{"compound": "SrCa2Zn4", "space_group": "Immm", "method": "r²SCAN", "B0 [GPa]": 35}
{"compound": "ordered Mn5Ge1.5Si1.5", "space_group": "P-62m", "method": "r²SCAN", "B0 [GPa]": 129}
{"compound": "Sr6Nb2O11", "space_group": "P1", "method": "r²SCAN+rVV10", "B0 [GPa]": 102}
{"compound": "SrLaGa3", "space_group": "Cmcm", "method": "r²SCAN", "B0 [GPa]": 48}
{"compound": "Ca3Bi4", "space_group": "Cmcm", "method": "r²SCAN", "B0 [GPa]": 38}
{"compound": "Bi2O2BrCl", "space_group": "P4/nmm", "method": "r²SCAN+D4", "B0 [GPa]": 46}
{"compound": "La4RhO7", "space_group": "C2/m", "method": "r²SCAN", "B0 [GPa]": 127}
{"compound": "Pb2EuI6", "space_group": "R-3m", "method": "r²SCAN+rVV10", "B0 [GPa]": 14}